AsGa<sub>3</sub>N<sub>5</sub>Sb<sub>3</sub> (P3m1), under biaxial strain of +1% in the (0001) plane, other dimensions fixed by r2SCAN+D3(BJ) => average nearest-neighbor distance ⟨d<sub>NN</sub>⟩ 2.055 Å, min. Sb–1NN distance 2.144 Å, longest center-to-vertex distance in the Sb coordination polyhedron 2.251 Å
Sn2ZrS4Te2 (P-3m1), -2.25% uniaxial strain along [11-20], other dimensions held by r2SCAN+rVV10 => average nearest-neighbor distance ⟨d<sub>NN</sub>⟩ 2.655 Å, min. S–1NN distance 2.581 Å, longest center-to-vertex distance in the S coordination polyhedron 2.619 Å
TiSeS4 (P2/m), -3.6% biaxial strain in the (100) plane, other dimensions held by HSE06+D3 => average nearest-neighbor distance ⟨d<sub>NN</sub>⟩ 2.390 Å, min. Se–1NN distance 2.413 Å, longest center-to-vertex distance in the Se coordination polyhedron 2.424 Å
Cr<sub>5</sub>W<sub>2</sub> (I4/mmm), at the lattice parameters of Nb<sub>5</sub>W<sub>2</sub> by r²SCAN => average nearest-neighbor distance ⟨d<sub>NN</sub>⟩ 2.795 Å, average distance from the Cr site to its first coordination shell 2.915 Å
ordered In<sub>0.6</sub>Al<sub>0.4</sub>P<sub>0.6</sub>Sb<sub>0.4</sub> (Imm2), at the lattice parameters of In<sub>3</sub>Al<sub>2</sub>As<sub>3</sub>Sb<sub>2</sub> by r²SCAN => average nearest-neighbor distance ⟨d<sub>NN</sub>⟩ 2.607 Å, mean distance d<sub>avg</sub> of the 4 nearest atoms from the P site 2.584 Å
HgSnF6 (R-3), on the lattice of HgVF6 by GGA-PBEsol => average nearest-neighbor distance ⟨d<sub>NN</sub>⟩ 2.014 Å, mean distance d<sub>avg</sub> of the 6 nearest atoms from the Sn site 1.975 Å
SiSrZn (P-6m2), at the lattice parameters of LaZnSi by GGA-PBEsol => average nearest-neighbor distance ⟨d<sub>NN</sub>⟩ 2.688 Å, mean distance d<sub>avg</sub> of the 12 nearest atoms from the Sr site 3.238 Å
Br<sub>4</sub>Cs<sub>2</sub>I<sub>2</sub>Ti (C2/m), at the lattice parameters of Rb<sub>2</sub>TiBr<sub>4</sub>I<sub>2</sub> by r²SCAN => average nearest-neighbor distance ⟨d<sub>NN</sub>⟩ 2.860 Å, mean distance d<sub>avg</sub> of the 12 nearest atoms from the Cs site 3.863 Å
Cu<sub>8</sub>Ga (I4/mmm), +2% [001] uniaxial strain, lateral dimensions fixed by r²SCAN => average nearest-neighbor distance ⟨d<sub>NN</sub>⟩ 2.526 Å, min. Cu–1NN distance 2.513 Å, longest center-to-vertex distance in the Cu coordination polyhedron 2.598 Å
BS (Fmm2), at the lattice parameters of BSe by HSE06+D3 => average nearest-neighbor distance ⟨d<sub>NN</sub>⟩ 1.877 Å, mean distance d<sub>avg</sub> of the 3 nearest atoms from the S site 2.025 Å
Ru3Ga (Pm-3m), on the lattice of Fe3Ga by r²SCAN => average nearest-neighbor distance ⟨d<sub>NN</sub>⟩ 2.574 Å, mean distance d<sub>avg</sub> of the 12 nearest atoms from the Ru site 2.574 Å
stannite Cu<sub>2</sub>GeTe<sub>4</sub>Zn, shear strain of +3.38% between the [001] and [100] directions by r²SCAN => average nearest-neighbor distance ⟨d<sub>NN</sub>⟩ 2.571 Å, min. Cu–1NN distance 2.545 Å, longest center-to-vertex distance in the Cu coordination polyhedron 2.564 Å
Pb<sub>3</sub>S<sub>2</sub>Se<sub>4</sub>Zn<sub>3</sub> (P3m1), at the lattice parameters of Hg<sub>3</sub>Zn<sub>3</sub>S<sub>2</sub>Se<sub>4</sub> by GGA-PBEsol => average nearest-neighbor distance ⟨d<sub>NN</sub>⟩ 2.479 Å, mean distance d<sub>avg</sub> of the 4 nearest atoms from the Pb site 2.696 Å
Fe<sub>3</sub>Mn (R-3m), +2.4% [0001] uniaxial strain, lateral dimensions fixed by GGA-PBEsol => average nearest-neighbor distance ⟨d<sub>NN</sub>⟩ 2.418 Å, min. Fe–1NN distance 2.418 Å, longest center-to-vertex distance in the Fe coordination polyhedron 2.447 Å
Ga<sub>2</sub>LaPt (Cmmm), under biaxial strain of -4.5% in the (010) plane, other dimensions fixed by r²SCAN => average nearest-neighbor distance ⟨d<sub>NN</sub>⟩ 2.639 Å, min. Pt–1NN distance 2.467 Å, longest center-to-vertex distance in the Pt coordination polyhedron 2.965 Å
Cd<sub>2</sub>P<sub>4</sub>PbSi (I-42m), at the lattice parameters of Cd<sub>2</sub>PbSiAs<sub>4</sub> by r²SCAN => average nearest-neighbor distance ⟨d<sub>NN</sub>⟩ 2.465 Å, mean distance d<sub>avg</sub> of the 4 nearest atoms from the P site 2.607 Å
FeMnNi<sub>5</sub>Pt (P4/mmm), at the lattice parameters of MnFeCoNi<sub>5</sub> by GGA-PBEsol => average nearest-neighbor distance ⟨d<sub>NN</sub>⟩ 2.446 Å, mean distance d<sub>avg</sub> of the 12 nearest atoms from the Pt site 2.499 Å
Br<sub>6</sub>SbSnTl (P312), at the lattice parameters of TlGeSbBr<sub>6</sub> by HSE06 => average nearest-neighbor distance ⟨d<sub>NN</sub>⟩ 2.870 Å, mean distance d<sub>avg</sub> of the 6 nearest atoms from the Sn site 2.958 Å
Ba<sub>2</sub>Pd<sub>3</sub> (R-3m), at the lattice parameters of Ba<sub>2</sub>Au<sub>3</sub> by r²SCAN => average nearest-neighbor distance ⟨d<sub>NN</sub>⟩ 3.115 Å, average distance from the Pd site to its first coordination shell 3.059 Å
BaBiNaO<sub>6</sub>Ti (F-43m), under biaxial strain of +1% in the (001) plane, other dimensions fixed by HSE06 => average nearest-neighbor distance ⟨d<sub>NN</sub>⟩ 2.158 Å, min. Ba–1NN distance 2.866 Å, longest center-to-vertex distance in the Ba coordination polyhedron 2.880 Å
Co<sub>2</sub>Mo<sub>4</sub>Ta<sub>3</sub> (P-3m1), at the lattice parameters of Ta<sub>3</sub>W<sub>2</sub>Mo<sub>4</sub> by r²SCAN => average nearest-neighbor distance ⟨d<sub>NN</sub>⟩ 2.732 Å, mean distance d<sub>avg</sub> of the 14 nearest atoms from the Co site 2.952 Å
NSr<sub>2</sub> (R-3m), at the lattice parameters of Ba<sub>2</sub>N by rev-vdW-DF2 => average nearest-neighbor distance ⟨d<sub>NN</sub>⟩ 2.665 Å, mean distance d<sub>avg</sub> of the 3 nearest atoms from the Sr site 2.665 Å
HfO<sub>2</sub> (Pa-3) by r²SCAN (remark: doubtful: two programs disagree under PBEsol) => average nearest-neighbor distance ⟨d<sub>NN</sub>⟩ 2.097 Å, cell parameter a 5.136 Å, mean distance d<sub>avg</sub> of the 6 nearest atoms from the Hf site 2.097 Å
Al<sub>2</sub>CLa<sub>2</sub>Mo<sub>2</sub> (C2/m), at the lattice parameters of La<sub>2</sub>Fe<sub>2</sub>Al<sub>2</sub>C by r²SCAN => average nearest-neighbor distance ⟨d<sub>NN</sub>⟩ 2.349 Å, average distance from the Mo site to its first coordination shell 1.985 Å
CrN<sub>3</sub>NbV (I4mm), at the lattice parameters of CrTiNbN<sub>3</sub> by GGA-PBEsol (remark: doubtful) => average nearest-neighbor distance ⟨d<sub>NN</sub>⟩ 2.018 Å, mean distance d<sub>avg</sub> of the 6 nearest atoms from the V site 2.118 Å
SnMo3S7Te (P3m1), +4.5% shear strain between [1-100] and [0001] by r2SCAN+D3(BJ) => average nearest-neighbor distance ⟨d<sub>NN</sub>⟩ 2.455 Å, min. S–1NN distance 2.414 Å, longest center-to-vertex distance in the S coordination polyhedron 2.658 Å
Bi<sub>2</sub>O<sub>2</sub>Se (I4/mmm), shear strain of +0.75% between the [001] and [100] directions by HSE06 => average nearest-neighbor distance ⟨d<sub>NN</sub>⟩ 2.493 Å, min. Se–1NN distance 3.265 Å, longest center-to-vertex distance in the Se coordination polyhedron 3.876 Å
InMnTa<sub>2</sub> (P4/mmm), at the lattice parameters of Hf<sub>2</sub>MnIn by r²SCAN => average nearest-neighbor distance ⟨d<sub>NN</sub>⟩ 2.795 Å, mean distance d<sub>avg</sub> of the 13 nearest atoms from the Ta site 2.996 Å
H<sub>2</sub>PbSr<sub>3</sub> (Cmcm), at the lattice parameters of Ca<sub>3</sub>PbH<sub>2</sub> by r²SCAN => average nearest-neighbor distance ⟨d<sub>NN</sub>⟩ 2.448 Å, average distance from the Sr site to its first coordination shell 2.283 Å
Cu<sub>6</sub>O<sub>8</sub>Zn (Fm-3m), -1.5% [111] uniaxial strain, lateral dimensions fixed by r²SCAN => average nearest-neighbor distance ⟨d<sub>NN</sub>⟩ 1.891 Å, min. Cu–1NN distance 1.869 Å, longest center-to-vertex distance in the Cu coordination polyhedron 1.883 Å
GeLa<sub>2</sub>O<sub>7</sub>Ti (Cmc2<sub>1</sub>), shear strain of +1.5% between the [001] and [100] directions by r²SCAN => average nearest-neighbor distance ⟨d<sub>NN</sub>⟩ 1.974 Å, min. Ge–1NN distance 1.799 Å, longest center-to-vertex distance in the Ge coordination polyhedron 2.071 Å
F<sub>6</sub>NNaRb<sub>2</sub> (Fm-3m), at the lattice parameters of Cs<sub>2</sub>NaNF<sub>6</sub> by HSE06 => average nearest-neighbor distance ⟨d<sub>NN</sub>⟩ 2.139 Å, mean distance d<sub>avg</sub> of the 12 nearest atoms from the Rb site 3.065 Å